Computed values

r²SCAN predicts that orthorhombic BaSiO3 has a bulk modulus B of 61 GPa.

r²SCAN predicts that rhombohedral ScHf4Zr3N8 (R-3m) has an imaginary part of the interband dielectric function at 3 eV of 0.67 and an imaginary part of the interband dielectric function at 5 eV of 3.1.

r²SCAN shifted to the HSE06 gap predicts that Ba2RuIrO6 (R-3m) has an ordinary index n_o at 589 nm (E ⊥ c) of 0.95 and an index of refraction for c-polarized light (589 nm) of 2.06.

r²SCAN predicts that hexagonal TbRhIn (P-62m) has a real permittivity ε′ at 633 nm of 1.1 and an imaginary dielectric function ε_2(633 nm) of 14.

r²SCAN gives tetragonal Fe4Ni15Pt (P4/mmm) a μ_Pt of 0.24 μ_B.

r²SCAN gives monazite-type YPO4 an electron effective mass at 9° from the normal to the bc plane of 0.84 m₀, an effective mass m_n* for electrons 9° away from the c axis of 3.3 m₀ and an electron effective mass along [010] of 5.0 m₀.

r²SCAN+rVV10 gives triclinic C8H7N5O2 (P-1) an energy above the convex hull of 408 meV/atom, a cohesive energy (E_coh) of 4.88 eV per atom and a density of 1.56 g/cm³.

r²SCAN+U predicts that cubic BiMn6O8(PO4) (F-43m) has a partial DOS of Bi 6s states at E_F per eV and Bi atom of 0.022, a partial DOS of Bi 6p states at E_F per eV and Bi atom of 0.038, a partial DOS of Mn 3d states at E_F per eV and Mn atom of 0.39, a partial DOS of P 3p states at E_F per eV and P atom of 0.003 and a partial DOS of O 2p states at E_F per eV and O atom of 0.17.

r²SCAN gives Ca2PbNpO6 (R3) a volume per atom of 15.6 Å3/atom.

r²SCAN predicts that LaMgB12 (P4/mmm) has an imaginary part of the interband dielectric function at 0.5 eV of 15, an imaginary part of the interband dielectric function at 0.75 eV of 5.5, an imaginary part of the interband dielectric function at 1 eV of 5.5, an imaginary part of the interband dielectric function at 1.25 eV of 3.8, an imaginary part of the interband dielectric function at 1.5 eV of 2.2 and an imaginary part of the interband dielectric function at 2 eV of 1.3.

r²SCAN predicts that tetragonal PtGaAl4 (I41/amd) has an imaginary part of the interband dielectric function at 3 eV of 29 and an imaginary part of the interband dielectric function at 5 eV of 6.5.

r²SCAN gives monoclinic Cs2PbHgO4 (C2) a valence-band hole effective mass at an angle of 10° to the reciprocal axis a* of 3.0 m₀, a valence-band hole effective mass at an angle of 10° to c of 8.6 m₀ and a b-axis hole effective mass of 9.4 m₀.

r²SCAN gives SrYIr4 (F-43m) a R(450 nm) of 65 %, a R(550 nm) of 72 %, a R(633 nm) of 71 % and a R(650 nm) of 71 %.

r²SCAN predicts that tetragonal Sc3FeZn2 (P4/mmm) has an imaginary part of the interband dielectric function at 0.5 eV of 58, an imaginary part of the interband dielectric function at 0.75 eV of 22, an imaginary part of the interband dielectric function at 1 eV of 14, an imaginary part of the interband dielectric function at 1.25 eV of 17, an imaginary part of the interband dielectric function at 1.5 eV of 11 and an imaginary part of the interband dielectric function at 2 eV of 11.

r²SCAN predicts that ZrNiAl2 (R-3m) has a partial DOS of Zr 4d states at E_F per eV and Zr atom of 0.91, a partial DOS of Ni 3d states at E_F per eV and Ni atom of 0.41 and a partial DOS of Al 3p states at E_F per eV and Al atom of 0.20.

r²SCAN gives orthorhombic Y7Ga3N2 (Cmmm) an unscreened Drude plasma frequency ħω_p of 2.02 eV, a lowest principal unscreened plasma frequency of 1.85 eV, a lowest plasmon energy ħω_pl of 8.72 eV, a total solar absorptance of an opaque surface of 50 %, a light transmittance τ_v of a 10 nm layer of 23 % and a width of the energy range where the principal components of Re ε differ in sign of 0.00 eV.

r²SCAN gives MgCu5In7 (Imm2) a partial DOS of Cu 3d states at E_F per eV and Cu atom of 0.076, a partial DOS of In 5s states at E_F per eV and In atom of 0.10 and a partial DOS of In 5p states at E_F per eV and In atom of 0.27.

r²SCAN predicts that orthorhombic Zr3IrAl3 (Cmcm) has a shortest Ir–Al distance of 2.46 Å, a d_NN(Al–Al) of 2.56 Å and a shortest Zr–Al distance of 2.84 Å.

r²SCAN gives orthorhombic LiCa7Ge3H3 (Pnma) a V_zz at the Li nucleus of -0.25 ×10²¹ V/m², an EFG asymmetry parameter η at the Li site of 0.65, a magnitude of the Li quadrupole coupling constant of 0.242 MHz and a Li NQR frequency ν_NQR (highest line) of 0.129 MHz.

r²SCAN predicts that monoclinic La3Pt4Au2 (C2/m) has a mean net atomic charge of La from Bader analysis of 1.69 e, a mean net atomic charge of Pt from Bader analysis of -0.95 e and a mean net atomic charge of Au from Bader analysis of -0.64 e.

r²SCAN+rVV10 gives triclinic C14H12ClNO2 (P-1) a N 2p orbital occupancy per atom of 3.7, a VBM-referenced center of mass of the occupied N 2p partial DOS of -6.00 eV, a Cl 3p orbital occupancy per atom of 5.1 and a VBM-referenced center of mass of the occupied Cl 3p partial DOS of -3.32 eV.

r²SCAN with spin–orbit coupling predicts that cubic La17Al4Ge9N33 (F-43m) has a valence-band spin-splitting energy of 0.00 meV and a spin-splitting energy ΔE (CB) of 0.00 meV.

r²SCAN predicts that NaBiHgF6 (P3) has an energy above the convex hull of 0.0 meV/atom, a cohesive energy (E_coh) of 3.40 eV per atom, a density of 7.74 g/cm³ and an E_form (SOC) of -2.311 eV per atom.

r²SCAN gives trigonal YMgNi2Ga2 (P-3m1) a mean net atomic charge of Y from Bader analysis of 1.73 e, a mean net atomic charge of Mg from Bader analysis of 1.59 e, a mean net atomic charge of Ni from Bader analysis of -1.00 e and a mean net atomic charge of Ga from Bader analysis of -0.66 e.

r²SCAN gives cubic Mg4Co7As6 (Im-3m) an optical absorption per unit volume of a small spherical particle in water between 400 and 700 nm of 15 μm²/μm³ and an optical absorption per unit volume of a small spherical particle in water between 700 and 1350 nm of 4.1 μm²/μm³.

r²SCAN predicts that triclinic YMg2Co (P-1) has a d_NN(Co–Co) of 2.28 Å, a shortest Mg–Co distance of 2.62 Å and a shortest Y–Co distance of 2.83 Å.

r²SCAN gives orthorhombic LaMnIn4 (Pmma) an average Bader volume of La of 25.4 Å³, an average Bader volume of Mn of 16.6 Å³ and an average Bader volume of In of 26.2 Å³.

r²SCAN+U+rVV10 shifted to the HSE06 gap gives Mn3VCl8 (R-3m) an ordinary index n_o at 589 nm (E ⊥ c) of 1.89 and an index of refraction for c-polarized light (589 nm) of 1.82.

r²SCAN predicts that tetragonal TaIr4Al5 (P4/mmm) has an optical absorption per unit volume of a small spherical particle in water between 400 and 700 nm of 16 μm²/μm³ and an optical absorption per unit volume of a small spherical particle in water between 700 and 1350 nm of 4.8 μm²/μm³.

r²SCAN gives cubic TiCo2Zn (Fm-3m) a second-order elastic constant C11 of 227 GPa, a second-order elastic constant C12 of 107 GPa and a second-order elastic constant C44 of 112 GPa.

r²SCAN+rVV10 gives the 119Sn Mössbauer spectrum of cubic Sn3Bi4 (P-43m) a Sn Mössbauer isomer shift with respect to CaSnO3 or SnO2 of 2.14 mm/s, a QS(Sn) of -0.17 mm/s, a V_zz at the Sn nucleus of 2.10 ×10²¹ V/m² and an EFG asymmetry parameter η at the Sn site of 0.00.

r²SCAN gives orthorhombic YbRhGe (Pnma) a shortest Rh–Ge distance of 2.51 Å and a shortest Yb–Rh distance of 2.97 Å.